Relaxed structures from a DFT study of Hf on Si's site next to S on O's site in SiO2 (P3221)

They can include metastable forms, forms that only their symmetry keeps from distorting, and reference structures, such as a clean host or a free molecule. Many lattices were held, and may come from another functional. Learned potentials proposed many of the starting structures, and made any amorphous part.

A supercell with the defect (1 Hf, 95 O, 1 S and 47 Si atoms, charge +1, net moment 1 μB), relaxed in HSE06:
144
Lattice="-12.2981 4.2602 0 -2.4596 -12.7805 0 7.3788 4.2602 10.8321" pbc="T T T"
Si -10.993 -2 0.002
Si -6.089 -1.91 0.029
Si -8.575 2.217 0.002
Si -3.718 -5.996 0.183
O -11.929 -6.29 0.576
O -2.179 -5.915 0.64
O -12.044 2.394 0.61
O -7.104 2.426 0.624
O -4.638 -10.427 0.654
O -7.038 -5.995 0.663
O -9.562 -1.729 0.683
O -4.633 -1.716 0.689
O -9.455 -6.959 1.046
O -12.032 -2.479 1.139
O -4.658 1.607 1.114
O -2.148 -11.029 1.151
O -2.208 -2.613 1.155
O -7.091 -2.449 1.171
O -9.566 1.725 1.174
O -4.582 -6.459 1.455
Si -10.892 -6.718 1.735
Si -3.609 -10.847 1.816
Si -1.188 -6.501 1.781
Si -3.642 -2.3 1.825
Si -8.547 -2.243 1.825
Si -6.088 1.94 1.782
Si -11.037 1.951 1.785
Si -6.12 -6.424 1.919
O -1.743 -7.904 2.358
O -9.029 -3.655 2.428
O -11.418 -8.055 2.472
O -6.576 -7.867 2.451
O -4.237 -3.655 2.46
O 0.773 -3.679 2.468
O -1.578 0.532 2.471
O -6.636 0.619 2.522
O -10.823 -5.538 2.82
O -3.557 -9.695 2.941
O 1.304 -1.145 2.905
O -5.954 3.1 2.89
O -1.104 -5.444 2.996
O -3.466 -1.215 3.009
O -8.501 -1.142 3.01
O -6.207 -5.329 3.097
Si -9.988 -4.358 3.515
Si -7.505 -8.548 3.579
Si -2.628 -8.53 3.561
Si -0.129 -4.333 3.628
Si -2.518 -0.077 3.632
Si -10.045 4.232 3.56
Si -5.145 -4.249 3.658
Si -7.562 -0.019 3.673
O -11.053 -3.285 4.084
O 1.357 1.181 4.122
O -8.473 -7.45 4.248
O -3.556 -7.398 4.221
O -1.035 -3.211 4.34
O -6.02 -3.08 4.315
O -3.437 1.087 4.251
O -8.492 1.123 4.366
O -1.672 -9.133 4.717
O 0.844 -5.004 4.731
O -9.099 -4.948 4.726
O -4.079 3.6 4.703
O -4.174 -4.905 4.768
O -1.568 -0.684 4.794
O -9.271 3.6 4.837
O -6.652 -0.632 4.851
Si 1.273 -6.461 5.272
Si 1.294 2.25 5.336
Si -8.561 -6.313 5.392
Si -3.638 -6.29 5.389
Si -3.558 2.236 5.372
Si -8.492 2.34 5.411
Si -1.127 -2.074 5.465
Si -6.107 -2.002 5.497
O -9.521 -2.117 5.846
O -7.025 2.767 5.901
O -7.111 -6.051 6.039
O -2.184 -6.037 6.039
O 2.751 2.439 5.993
O -4.652 -1.748 6.136
O -2.147 2.501 6.09
O 0.344 -1.909 6.155
O 0.276 -6.911 6.454
O -4.642 -6.822 6.532
O -4.624 1.745 6.481
O 0.301 1.713 6.491
O -2.164 -2.508 6.61
O -7.109 5.967 6.553
O -7.094 -2.565 6.65
O 2.933 -2.444 6.772
Si -6.081 2.079 7.043
Si -1.121 -6.516 7.148
Si -8.634 -2.585 7.116
Si -6.095 -6.573 7.178
Si 3.726 1.936 7.176
Si -1.113 1.985 7.214
Si -3.62 -2.266 7.259
Si 1.372 -2.179 7.329
O -6.877 0.734 7.438
O -9.081 -3.994 7.744
O 3.208 0.553 7.832
O -4.176 4.833 7.816
O -1.651 -7.803 7.94
O -4.119 -3.657 7.896
O -1.629 0.609 7.883
O 1.238 -3.646 8.053
O -0.871 -5.279 8.161
O 3.394 -5.758 8.275
O -5.99 -5.465 8.344
Hf 3.753 -3.889 8.338
O -5.999 3.039 8.334
O -3.529 -1.141 8.412
O 3.724 2.996 8.393
O -0.982 3.106 8.363
O 1.354 -1.061 8.466
Si 2.27 -8.682 8.991
Si -5.079 -4.325 9.003
Si 0.037 -4.289 9.018
Si -2.564 -0.013 9.042
Si -5.087 4.203 8.986
Si -0.143 4.296 9.043
Si 2.281 0.127 9.084
O 1.39 -7.481 9.607
O -6.08 -3.207 9.617
O -0.864 -3.082 9.563
O 1.331 1.3 9.624
O -6.061 5.301 9.644
O -1.163 5.384 9.649
O -3.49 1.122 9.699
O 3.405 -2.845 9.879
S -6.496 -0.213 10.054
O -4.131 3.615 10.141
O 0.812 -5.009 10.213
O -4.171 -4.911 10.203
O -1.649 -0.671 10.196
O 5.645 3.523 10.183
O 3.181 -0.348 10.34
O 0.772 3.748 10.257
Si 1.302 -6.424 10.819
Si -6.034 -2.149 10.818
Si -1.071 -2.045 10.792
Si 6.169 2.142 10.82
